Calculated properties

| formula | space group | system | functional | result |
|---|---|---|---|---|
| RbSi3BP4 | P2_1/m | - | DFT-HSE06 | computed lowest direct bandgap 2.32 eV; computed energy gap including spin-orbit interaction 2.27 eV |
| La11AgAl6B60 | Pmm2 | - | DFT-r2SCAN | average volume per atom 11.2 Å³ per atom |
| CoSbTe | P21/c | - | DFT-r2SCAN | incompressibility 99 GPa |
| Cs3O | P63/mcm | - | r2SCAN+D3 | ρ 2.78 g/cm^3; E_compound − E_competing phases 0 meV atom⁻¹; density of states at the Fermi level 0.48 per eV per atom |
| PbInTlRh | C222_1 | - | DFT-r2SCAN | magnetization M 0.00 Bohr magnetons per atom |
| Li7BiS2 | I41/amd | - | r2SCAN+rVV10 | ρ 2.99 g/cm^3; E_coh 3.07 eV per atom |
| Al23VTe14S22 | P1 | - | r2SCAN+rVV10 | shear modulus 22 GPa; Young's modulus (Y) 53 GPa |
| Ru8Te13S3 | R3 | - | r2SCAN+rVV10 | average volume per atom 20.7 Å³ per atom |
| niobium iron antimonide | Pnma | - | DFT-r2SCAN | formation energy 0.01 eV per atom |
| NiPt3Al6 | P3m1 | - | DFT-r2SCAN | shear modulus 86 GPa; Young's modulus (Y) 219 GPa |
| PoO(TeO3) | Pca21 | carriers: electrons | HSE06 with spin-orbit coupling where it matters, at 300 K | n-type DOS effective mass m_d* at the HSE06 level 0.60 m₀ |
| Sc5InN5 | P4/mmm | - | DFT-r2SCAN | ρ 4.81 g/cm^3; E_compound − E_competing phases 117 meV atom⁻¹; E_coh 6.08 eV per atom; density of states at the Fermi level 0.08 per eV per atom |
| half-Heusler IrTiAs | - | - | DFT-r2SCAN | incompressibility 185 GPa |
| BeNaN | I4_1/acd | - | DFT-r2SCAN | shear modulus 47 GPa; Young's modulus (Y) 118 GPa |
| Sn(SO4)2 | Pa-3 | carriers: electrons | HSE06 with spin-orbit coupling where it matters, at 300 K | n-type DOS effective mass m_d* at the HSE06 level 0.37 m₀ |
| Rb2Hf5TaN9 | Cm | - | DFT-r2SCAN | magnetization M 0.00 Bohr magnetons per atom |
| HfLiRbO3 | C2/c | - | DFT-r2SCAN | average volume per atom 15.0 Å³ per atom |
| Cd6Cs4S9 | P1 | - | r2SCANh | formation energy -1.01 eV per atom |
| InPS4 | I-4 | (100) surface | DFT-r2SCAN | ionization energy (IE) calculated with a semilocal XC functional 6.69 eV; CBM depth below vacuum (semi-local functional) 3.83 eV |
| Co4Ni16OsPt19 | I-4 | - | DFT-r2SCAN | average volume per atom 13.2 Å³ per atom |
| ordered Zr2W1.5Mo1.5Re (100) | C2/m | - | DFT-r2SCAN | surface energy γ 3.10 J m⁻² |
| W2Nb3SiB2 | Fmm2 | - | DFT-r2SCAN | shear modulus 178 GPa; Young's modulus (Y) 437 GPa |
| KNaCaY2ZrSb2SeCl2 | P4/nmm | - | DFT (LDA) | shear modulus 24 GPa; Young's modulus (Y) 62 GPa |
| PtRe2W6C7 | P-6m2 | - | r2SCAN, for its lowest face | surface energy 2.59 J m⁻²; WF 5.11 eV |
| Ru3CoSi4 (100) | Im-3m | - | DFT-r2SCAN | surface energy γ 1.51 J m⁻² |
| ZnCaO2 | Pnma | - | r2SCANh | magnetization M 0.00 Bohr magnetons per atom |
| MoLu2O6 | C2/c | - | DFT-r2SCAN | ρ 8.21 g/cm^3; E_compound − E_competing phases -31 meV atom⁻¹; E_coh 6.65 eV per atom |
| GdCe2Rb5S8 | C2/m | - | DFT-HSE06 | computed energy band gap 2.32 eV |
| B2 IrSc | - | elements: metals | DFT-r2SCAN | minimum site-exchange energy of two unlike atoms 4.75 eV |
| ZnIn2SiP4 | I-42m | (102) surface, slab: large | the study of adsorption in HSE06 (starting from r2SCAN+rVV10's structures) | adsorption energy E_ads of H at the HSE06 level -0.17 eV |
| Li4Ca2Cu6As4S13 | I-42m | Ni on Cu's site | the study of a defect (r2SCAN, along one configuration coordinate) | RT width of the acceptor PL band 0.36 eV; defect electron-phonon coupling strength (Huang-Rhys S) 19.0 |
| Ni2Co10BP11 (301) | Pm | nonmagnetic calculation | DFT-PBEsol | surface energy γ 1.59 J m⁻² |